Computed values

r²SCAN-D4 on a saddle from the learned potential OrbMol-v2 predicts that the gas-phase abstraction SiH(N(CH3)2)3 + O → Si(N(CH3)2)3 + OH (remark: not checked against measurements; DFT didn't confirm this saddle) has a transition-state electronic energy relative to the separated reactants, triplet path of -54.0 kJ mol⁻¹.
ωB97M-V on a saddle from the learned potential OrbMol-v2 gives the oxidative addition reaction RuH2(PF3)3 + NH3 → RuH3(NH2)(PF3)3 in the gas phase (remark: not checked against measurements; DFT didn't confirm this saddle) a transition-state electronic energy relative to the separated reactants, triplet path of 302.4 kJ mol⁻¹.
r²SCAN-D4 on a saddle from the learned potential OrbMol-v2 gives the oxidative addition reaction Ru(CH2CHCHCH2)(CO)2 + GeH4 → RuH(CH2CHCHCH2)(GeH3)(CO)2 in the gas phase (remark: not checked against measurements; DFT didn't confirm this saddle) a singlet transition-state energy without ZPE relative to the free reactants of 40.5 kJ mol⁻¹.
ωB97M-V on a saddle from the learned potential OrbMol-v2 predicts that the gas-phase formation of PtH2(CO)2 and SiH3CH3 from PtH(CH3)(CO)2 and SiH4 via ligand exchange (remark: not checked against measurements; DFT didn't confirm this saddle) has an electronic energy of the transition state for step 2 of 2 on the singlet pathway relative to the separated reactants of 111.4 kJ mol⁻¹.